First-principles data

Within PBEsol+D3(BJ), a 2D sheet of copper iodide (CuI) (uniaxial strain of +3% in the sheet plane, transverse to the shortest primitive vector) is found to have a strain energy of 3.701 meV per atom and a uniaxial stress as force per unit width (positive for tension) of 1.093 N/m.